HSE06-D3(BJ)//r²SCAN+rVV10 gives a neutral Al atom on Si's site in clean Si(001)-2×1, with its top layer of Sb (2.36 nm² cell) (remark: r2SCAN+rVV10 missed its lab check; its electronic state is in doubt) a segregation energy to the 2nd atomic layer from the 9th (negative = energetically favored) of -0.55 eV, an E_seg(9→3), inter-row site, negative = favourable of -0.33 eV, a segregation energy from layer 9 to layer 4 (between dimer rows), negative if favorable of -0.18 eV, a segregation energy to the 4th atomic layer from the 9th, under a dimer row (negative = energetically favored) of 0.07 eV and a ΔE_seg (L9 → L6), <0 favourable of -0.03 eV.

HSE06-D3(BJ)//r²SCAN+rVV10 gives a neutral C atom on Si's site in clean Si(001)-2×1 whose outermost atomic layer is P (cell cross-section 2.36 nm² parallel to the surface) (remark: r2SCAN+rVV10 missed its lab check) a segregation energy to the 2nd atomic layer from the 9th (negative = energetically favored) of 1.00 eV, an E_seg(9→3), inter-row site, negative = favourable of 0.92 eV, an E_seg(9→3), site below a dimer row, negative = favourable of -1.15 eV, a segregation energy from layer 9 to layer 4 (between dimer rows), negative if favorable of 0.52 eV, a segregation energy to the 4th atomic layer from the 9th, under a dimer row (negative = energetically favored) of -0.68 eV and a ΔE_seg (L9 → L6), <0 favourable of -0.03 eV.

RPBE//r²SCAN+rVV10 predicts that a neutral P atom on Si's site in clean Si(001)-2×1 whose outermost atomic layer is P (cell cross-section 2.36 nm² parallel to the surface) (remark: r2SCAN+rVV10 missed its lab check) has a segregation energy to the 2nd atomic layer from the 9th (negative = energetically favored) of 0.26 eV, an E_seg(9→3), inter-row site, negative = favourable of 0.29 eV, an E_seg(9→3), site below a dimer row, negative = favourable of -0.31 eV, a segregation energy from layer 9 to layer 4 (between dimer rows), negative if favorable of 0.25 eV, a segregation energy to the 4th atomic layer from the 9th, under a dimer row (negative = energetically favored) of -0.12 eV and a ΔE_seg (L9 → L6), <0 favourable of 0.08 eV.

rev-vdW-DF2//r²SCAN+rVV10 predicts that a neutral Ge atom on Si's site in clean Si(001)-2×1, with its top layer of As (2.36 nm² cell) (remark: r2SCAN+rVV10 missed its lab check) has a segregation energy to the 2nd atomic layer from the 9th (negative = energetically favored) of -0.05 eV, an E_seg(9→3), inter-row site, negative = favourable of -0.07 eV, an E_seg(9→3), site below a dimer row, negative = favourable of 0.06 eV, a segregation energy from layer 9 to layer 4 (between dimer rows), negative if favorable of -0.06 eV, a segregation energy to the 4th atomic layer from the 9th, under a dimer row (negative = energetically favored) of 0.04 eV and a ΔE_seg (L9 → L6), <0 favourable of 0.00 eV.